Calculated properties

Compound	Case	Theory	Remark	Result
uncovered (100) face of Si0.5Ge0.5, reconstructed into asymmetric dimers with primitive (2×2) periodicity	F atom (bonded to Si of the surface; one of 2 alike) of reacted SF6 (split into F3S (on Ge), F (on Ge) and 2 × F (on Si)), adsorbate coverage of 0.82 per nm²	r²SCAN+rVV10	one random arrangement of the alloy; other products may be lower	F–Si(surf) bond length 1.60 Å; perpendicular height above the outermost heavy atom of the adsorbate-free substrate 1.0 Å
hafnon (hafnium silicate)	(Ti_{Hf}–F_{O}) defect complex, charge state 0, Cs symmetry	PBEsol at r²SCAN's lattice	-	F–Si bond length at the defect 1.652 Å
clean anatase-TiO2(101) slab	F atom (bonded to Si; one of 2 alike) of intact adsorbed SiF4, adsorbate coverage of 0.86 per nm²	r²SCAN+rVV10	at best metastable, as a reacted form is lower	d_F-Si 1.57 Å; perpendicular height above the outermost heavy atom of the adsorbate-free substrate 2.3 Å